First-principles data

We ran HSE06 on r²SCAN+rVV10 geometries on yttrium and cerium co-doped monoclinic ZrO2 (P21/c) on 12.5% and 6.25% of cation sites respectively, with 3.12% of O sites vacant for charge compensation (stress-free, one quasi-random Zr26Y4Ce2O62 cell) (remark: not checked against measurements; the polar phase is strongly distorted) and found that its E − E_Pca2_1 is -25.7 meV per formula unit.